First-principles data

[HSE06-D3(BJ)//r2SCAN+rVV10] amorphous HfO2 with 6.7 OH per 100 Å² of surface, (cyclopentadienyl)tris(dimethylamido)hafnium adsorbed on a full inhibitor layer of octylphosphonic acid (bound by OctPO3H2 + OH* → PC8H17O3* + H* + H2O; 5.0 per nm²), less one molecule per cell,, 1.19 nm² cell (remark: not checked against measurements; one patch of a glass that a learned potential made; the reference layer relaxed to a lower form): molecular adsorption energy (negative if bound) = -0.74 eV
[transition-state theory on r2SCAN+rVV10] bare TiN(100), MoCl5 adsorbed on a full inhibitor layer of butanoic acid (bound by nPrCOOH → C4H7O2* + ½ H2; 5.6 per nm²), less one molecule per cell,, 1.78 nm² cell (remark: not checked against measurements; it binds more strongly between the inhibitors; the adsorbed precursor is ionized, so this holds only at about one per cell; with estimated vibrations): log10 of the prefactor of molecular desorption in s⁻¹ (400 °C) = 16.8